DFT results

At the DFT (r2SCAN) level, Al3Ag2La2 in Cmcm shows a free-carrier plasma frequency of 2.39 eV, a Fermi-surface rms average of vF of 2.75 ×10⁵ m/s, a figure of merit ρ0λ of 25.8 ×10⁻¹⁶ Ω m², a minimum unscreened plasma frequency of 1.94 eV, a largest intraband plasma frequency of 2.74 eV and a ρλ product along the best axis of 21.6 ×10⁻¹⁶ Ω m². At the r2SCAN+rVV10 level, AgBa4Se3 in Pmmm shows an average Bader volume of Ag of 44.4 Å3, an average Bader volume of Ba of 29.5 Å3 and an average Bader volume of Se of 43.8 Å3. According to DFT (r2SCAN), Zr3Ru2Ir in P4/mmm has a density of states at the Fermi energy of 0.43 per eV per atom. At the DFT (r2SCAN) level, Ga3Ni2La3 in P-62m shows an ε2 at 3 eV excluding the intraband (Drude) term of 12 and an ε2 at 5 eV excluding the intraband (Drude) term of 7.2.